DFT results

YReC2 (No. 194) / DFT-r2SCAN / density 10.31 g cm⁻³ / formation energy ΔE_cp relative to the most competing phases 188 meV/atom / atomization energy per atom 6.91 eV atom⁻¹ / density of states at the Fermi energy 0.08 per eV per atom
nitrogen(III) fluoride (No. 198) / rev-vdW-DF2 / density 1.91 g cm⁻³ / formation energy ΔE_cp relative to the most competing phases -473 meV/atom
HoOsB2 (No. 62) / DFT-r2SCAN / density 12.74 g cm⁻³ / formation energy ΔE_cp relative to the most competing phases -4 meV/atom / density of states at the Fermi energy 0.36 per eV per atom
perovskite-type rubidium tantalate / DFT-r2SCAN / density 7.96 g cm⁻³ / formation energy ΔE_cp relative to the most competing phases 24 meV/atom / atomization energy per atom 6.25 eV atom⁻¹
Li2PdAu (No. 225) / DFT-r2SCAN / density 9.70 g cm⁻³ / formation energy ΔE_cp relative to the most competing phases 11 meV/atom / atomization energy per atom 3.16 eV atom⁻¹ / density of states at the Fermi energy 0.22 per eV per atom
Lu2Cu2O5 (No. 33) / r²SCAN+U / density 8.23 g cm⁻³ / formation energy ΔE_cp relative to the most competing phases 21 meV/atom
Na2MgGeTe4 (I-4) / DFT-r2SCAN / density 3.86 g cm⁻³ / formation energy ΔE_cp relative to the most competing phases 47 meV/atom / atomization energy per atom 2.82 eV atom⁻¹
KBa3Zr2Nb2O12 (No. 115) / DFT-r2SCAN / density 5.96 g cm⁻³ / formation energy ΔE_cp relative to the most competing phases 9 meV/atom / atomization energy per atom 6.54 eV atom⁻¹ / density of states at the Fermi energy 0.20 per eV per atom
Co4AlB4 (No. 71) / DFT-r2SCAN / density 6.74 g cm⁻³ / formation energy ΔE_cp relative to the most competing phases 58 meV/atom / atomization energy per atom 5.50 eV atom⁻¹ / density of states at the Fermi energy 0.34 per eV per atom
Y2Co3Al9 (No. 15) / DFT-r2SCAN / density 4.56 g cm⁻³ / formation energy ΔE_cp relative to the most competing phases -3 meV/atom / atomization energy per atom 4.44 eV atom⁻¹ / density of states at the Fermi energy 0.41 per eV per atom
CuTa3O8 (No. 2) / DFT-r2SCAN / density 7.46 g cm⁻³ / formation energy ΔE_cp relative to the most competing phases 24 meV/atom / atomization energy per atom 6.95 eV atom⁻¹
Sr4Ge3N2 (No. 11) / r²SCAN+rVV10 / density 4.69 g cm⁻³ / formation energy ΔE_cp relative to the most competing phases 8 meV/atom / atomization energy per atom 4.11 eV atom⁻¹ / density of states at the Fermi energy 0.19 per eV per atom